Compound	Symmetry	System	Theory	Remark	Result
gaseous SnH3Et	-	name: ethyltrihydridotin	G0W0@ωB97X-D3(BJ)//ωB97X-D3(BJ)	not checked against measurements	BE of occupied level 8 (levels counted from the highest, degeneracies grouped) 20.4 eV; BE of occupied level 9 (levels counted from the highest, degeneracies grouped) 24.2 eV
clean Ru(0001)	-	band of the symmetric C-H stretch of CH3 bonded to Pt (3 modes per cell) at the reacting site after the step Pt(MeCp)Me3 → C9H15Pt* + H* (Pt(MeCp)Me3 dissociates at a C-H bond of the ring's methyl), supercell cross-section 1.0 nm²	PBEsol	such values missed their lab check in r2SCAN+rVV10; the product may have lower forms	mean harmonic wavenumber weighted by IR intensity 2942 1/cm
amorphous In-Ga-O with In:Ga = 2:1	-	In atom (bonded to 6 O; 3.57 Å from the defect) at an O vacancy (charge 0; the missing O was bonded to 4 In; nearest metals In at 1.6 Å, In at 2.2 Å, In at 2.2 Å, In at 2.6 Å and In at 3.6 Å)	r2SCAN	such values missed their lab check, which had only other elements; a learned potential made the glass	nuclear quadrupole interaction constant C_Q(¹¹⁵In) -147 MHz; quadrupolar asymmetry 0.85
AlH(CH3)2* dissociation to Al(CH3)2* and H* on the Al/Ir-terminated IrAl(110) surface at a preadsorbed CH3 coverage of 7.8 nm⁻²	-	cell cross-section 1.02 nm^2	optB88-vdW//rev-vdW-DF2	the same calculation in rev-vdW-DF2 missed its lab check on clean surfaces' barriers; the surface itself rearranges; the layer rearranges into a higher form than its reference, and a lower one may exist; any barrier to entering the layer is left out	energy of the activated complex relative to the reactant in the gas phase 0.47 eV
pristine C54 TiSi2(001)	-	surface Ti atom (bonded to 8 Si, and to S of the adsorbate; 0.1 Å below the adsorbate-free surface's top heavy atom) beside adsorbed atomic S, at a coverage of 0.64/nm²	r2SCAN ΔSCF on r2SCAN+rVV10 geometries	its lab check passed, but had no case like this; the thin slab distorts; the surface is metastable, as it has a lower form	Ti 2p3/2 BE shift from the substrate signal 0.42 eV; initial-state component of the Ti 2p3/2 binding energy shift with respect to the substrate line 0.77 eV; final-state component of the Ti 2p3/2 CLS (referenced to the substrate line) -0.35 eV
otherwise clean Ge(001)-2×1 at ε∥ = −3.0%	-	reaction GeH3* → GeH2* + H* (decomposition of an adsorbed fragment; the group's H moves to a surface Ge atom that is two bonds from its site, and its Ge atom bonds to a surface Ge atom that is two bonds from its site) at the two atoms of one dimer (Ge-GeH3 and Ge-H), periodic surface cell, 2.41 nm²	HSE06-D3(BJ)//r2SCAN+rVV10	not checked against measurements; a state with two lone dangling bonds may have a lower, spin-polarized form	energy change of the reaction 0.01 eV
amorphous In-Zn oxide (In:Zn = 1:1)	-	O atom (bonded to 1 In and 2 Zn; 3.85 Å from the defect) at an O vacancy holding one H (charge +1; as H on metal; the missing O was bonded to 1 In and 2 Zn; nearest metals Zn at 1.7 Å, Zn at 1.9 Å, In at 2.2 Å, Zn at 3.3 Å and Zn at 3.5 Å)	LAK on r2SCAN geometries	such values missed their lab check; a learned potential made the glass	C_Q (e²qQ/h) of ¹⁷O 4.86 MHz
amorphous In-Zn oxide (In:Zn = 1:2)	-	Zn atom (bonded to 4 O; 3.43 Å from the defect) at an O vacancy holding one H (charge -1; as H on metal; the missing O was bonded to 3 In and 1 Zn; nearest metals In at 2.2 Å, In at 2.2 Å, Zn at 2.3 Å, In at 2.3 Å and In at 3.1 Å)	r2SCAN	not checked against measurements; a learned potential made the glass; it may ionize in a larger cell; metals trap two of the electrons, and in HSE06 such forms are almost never as stable as charge +1; without the cell's charged background, about 0.2 eV higher per unit of positive charge; with the core hole its sign may differ	initial-state contribution to the Zn 1s binding energy shift from the average over Zn atoms in the defect-free film -0.13 eV; Zn 1s binding energy shift in the initial-state approximation, relative to the same atom without the defect 0.04 eV
TiN(111), with a full layer of O in the places of the next N, and H on one O in three	-	-	r2SCAN+rVV10	an idealized termination	εd (surface-layer Ti, EF = 0) 0.75 eV
aqueous oxidation of the Si-P bond of SiH2(OH)-PH2 (a cluster model of phosphorus-doped silicon) by H2O2	-	extra explicit H2O: 3, etchant: 1 mol/L, reaction type: multistep oxidation	r2SCAN-D4/SMD//B3LYP-D4	this method missed its lab check; in ωB97M-V/SMD it lies below a neighboring minimum, so is no barrier from that side	ΔG‡ of TS2 (2 H transfers) measured from the separated reactants at 25 °C 59.0 kJ/mol
α-quartz SiO2	P3221	P on Si's site next to interstitial H, net spin 1 μB at charge -1 and 0 μB at charge -2, in a metastable form at charge -1	DD-r2SCAN	one charge is never the lowest (negative U); the pair isn't bound at some charges	charge-state transition level (-1/-2) referenced to the VBM 6.76 eV; charge-state transition level (-1/-2) under the CBM 3.82 eV
gaseous In(CH2Ph)Cl2	-	name: (benzyl)dichloroindium	G0W0@ωB97X-D3(BJ)//ωB97X-D3(BJ)	not checked against measurements	BE of occupied level 2 (levels counted from the highest, degeneracies grouped) 9.6 eV; BE of occupied level 3 (levels counted from the highest, degeneracies grouped) 11.1 eV; BE of occupied level 4 (levels counted from the highest, degeneracies grouped) 11.3 eV; BE of occupied level 5 (levels counted from the highest, degeneracies grouped) 11.7 eV; BE of occupied level 6 (levels counted from the highest, degeneracies grouped) 11.9 eV; BE of occupied level 7 (levels counted from the highest, degeneracies grouped) 12.2 eV
Nb diffusion along the Σ17 (530)[001] symmetric tilt grain boundary in bcc Mo	-	-	RPBE	the same calculation in r2SCAN missed its lab check	segregation energy from the Mo lattice interior, most stable bulk site as reference (negative = stable segregation) -0.17 eV
SiH2I2 adsorbed on Si-terminated tetragonal WSi2(112) precovered with 4.8 CH3 per nm²	-	1.24 nm² cell	RPBE//rev-vdW-DF2	the same calculation in rev-vdW-DF2 missed its lab check on clean surfaces	adsorption energy E_ads (negative = bound) 0.18 eV; change in adsorption energy relative to the clean surface (positive = weaker binding) -0.01 eV
zinc-blende BP	F-43m	La on B's site	r2SCAN with HSE06 band edges	not converged with the cell's size; unreliable, as a larger cell changes the relaxation energy greatly	Franck–Condon shift for electron capture at charge +1 0.15 eV
Si(100)-(2×1), with one H on each dimer atom	-	band of the C-C stretch of CH3 bonded to C (mixed with the rock of CH3 bonded to C; the highest in wavenumber of 3 such; one mode per cell) at the reacting site after the step Si-H* + Hf(NEtMe)4 → Si-Hf(NEtMe)3* + HNEtMe, 1.2 nm² cell	PBEsol	not checked against measurements; the product may have lower forms; rough, from few k-points	integrated IR absorption intensity per cell, summed over both in-plane polarisations 3.2 km/mol
rearranged form of amorphous Al2O3 with F	-	recoil ejection of Al from the surface, kick along the outward normal to the Al atom, which has 3 Al-O and 1 Al-F bonds to the surface and lies 2.74 Å below the highest atom, 1.11 nm² cell at 0 K, one trajectory after a recoil of 20.64 eV	r2SCAN molecular dynamics	a learned potential made the glass	normal component of the Al kinetic energy after 4.5 fs 19.08 eV; normal component of the Al kinetic energy after 9.26 fs 16.36 eV; normal component of the Al kinetic energy after 13.56 fs 13.69 eV; normal component of the Al kinetic energy after 19.34 fs 10.23 eV; normal component of the Al kinetic energy after 26.11 fs 7.48 eV; normal component of the Al kinetic energy after 32.48 fs 6.31 eV
monoclinic HfO2	P21/c	Mg on Hf's site next to Ti on Hf's site, charge -1, spin 1/2, about C1 symmetry, nucleus: O with 1 Mg at 2.16 Å and 2 Hf at 2.17 to 2.23 Å, with the most spin	HSE06	this charge is never the stable one	p-projected spin magnetization within the atom's PAW sphere 0.676 electrons
amorphous InGaZnO4 cooled from the melt at 270 K/ps	-	Zn atom (bonded to 4 O; 3.00 Å from the defect) at an O vacancy holding one H (charge -1; as H on metal; the missing O was bonded to 1 In, 1 Ga and 2 Zn; nearest metals Ga at 1.7 Å, Zn at 1.9 Å, In at 2.1 Å, Zn at 2.2 Å and Zn at 3.4 Å)	r2SCAN	not checked against measurements; a learned potential made the glass; metals trap two of the electrons, and in HSE06 such forms are almost never as stable as charge +1; without the cell's charged background, about 0.2 eV higher per unit of positive charge; with the core hole its sign may differ	initial-state contribution to the Zn 1s binding energy shift from the average over Zn atoms in the defect-free film -0.34 eV; Zn 1s binding energy shift in the initial-state approximation, relative to the same atom without the defect -0.06 eV
substitutional chlorine impurity (Cl_O) in an amorphous oxide of Ga and Zn in the atomic ratio 2:1	-	O site originally coordinated by two Ga at 1.83 and 1.84 Å and one Zn at 2.02 Å	HSE06	a learned potential made the glass; not checked against measurements; one site in one model; includes a lasting rearrangement of the glass	Fermi level, counted upwards from the conduction band minimum, at which the ion takes two electrons and parts into a neutral O vacancy and a distant ion (charge +1) 0.12 eV
adsorbate-free β-Si3N4(0001)	-	F atom (bonded to Si of the surface; F-surface Si 1.57 Å) of reacted MoF6 (split into F3Mo (on N) and 3 × F (on Si)), at a coverage of 0.67/nm²	r2SCAN on r2SCAN+rVV10 geometries	the surface is metastable, as it has a lower form; other products may be lower	ground-state partial charge on F from Bader analysis -0.84 e; q_Bader(F) with the core hole (hole charge included) -0.02 e; adsorbate's uptake of Bader electrons in response to core ionisation (overstates the charge transfer) 0.15
clean CoSi2(111) with the surface stacking sequence Si/Co/Si	-	Cl atom (in Cl3Nb; bonded to Nb, and to Si of the surface; one of 2 alike) of reacted NbCl5 (split into Cl3Nb (on Co and Si) and 2 × Cl (on Si)), at a coverage of 0.91/nm²	r2SCAN on r2SCAN+rVV10 geometries	other products may be lower	ground-state partial charge on Cl from Bader analysis -0.68 e; q_Bader(Cl) with the core hole (hole charge included) -0.08 e; adsorbate's uptake of Bader electrons in response to core ionisation (overstates the charge transfer) 0.62
Ge–Si bond oxidation by aqueous H2O2/HF in the Ge(OH)3-SiH3 cluster model of SiGe	-	1 mol dm⁻³ preassociated etchant, 3 further water molecules treated explicitly, oxidation in more than one elementary step	PBE0-D3(BJ)/SMD//B3LYP-D4	this method missed its lab check; in ωB97M-V/SMD it lies below a neighboring minimum, so is no barrier from that side	G(TS3, 2 H transfers) − ΣG(isolated reactants) at 25 °C 11.1 kJ/mol
amorphous Ga-Zn-O with Ga:Zn = 1:5	-	Zn atom (bonded to 4 O; to 5 O without the defect; 3.92 Å from the defect) at an O vacancy (charge 0; the missing O was bonded to 2 Ga and 1 Zn; nearest metals Ga at 1.5 Å, Ga at 1.5 Å, Zn at 2.1 Å, Zn at 3.0 Å and Zn at 3.4 Å)	r2SCAN	not checked against measurements; a learned potential made the glass; with the core hole its sign may differ	initial-state contribution to the Zn 1s binding energy shift from the average over Zn atoms in the defect-free film 0.19 eV; Zn 1s binding energy shift in the initial-state approximation, relative to the same atom without the defect -0.09 eV